{"formula": "(101) surface of α-cristobalite SiO2 bearing 2.4 trimethylsiloxy and 2.4 OH groups per square nanometer", "case": "O atom (in CH2O2; bonded to H and C; donating an H bond to O) of reacted HCOOH (turned into C2H5O2 (with CH3 from the slab, on Si)), surface concentration Γ = 0.61 nm⁻²", "xc": "r²SCAN+rVV10", "remark": "one of several forms of this termination; other products may be lower", "length of the O–H bond [angstrom]": 0.97, "length of the O–C bond [angstrom]": 1.40, "H···O distance as donor D in D–H···O [angstrom]": 2.17, "z coordinate relative to the highest non-hydrogen atom of the slab without adsorbate [angstrom]": -0.4}